[r2SCAN+rVV10] SiO2(101) (α-cristobalite, 4.9 single silanols/nm²), band of the bend of OH bonded to Hf and Si (one mode per cell) at the reacting site after the step O-HfI3* + H2O → O-HfI2(OH)* + HI (earlier: HfI4 binds at O-H and loses I as HI), cell area 1.6 nm² (remark: not checked against measurements; the product may have lower forms): per-cell infrared absorption intensity for light polarized normal to the surface = 98 km/mol